interstitial O near the a-HfO2/a-InGa3Zn2O8 interface, in a-HfO2, 0.0 Å from interface 2, bonded to 2 O when q = +2 and to 2 Hf + 1 In + 1 Zn when q = -2; HSE (remark: one site in one model; includes a wider rearrangement of the stack; the defect moves or rebonds away from this site; not converged with the cell's size; its depth differs with its charge; this method missed its lab check); U_eff = E(q+1) + E(q−1) − 2E(q) at q = 0 0.99 eV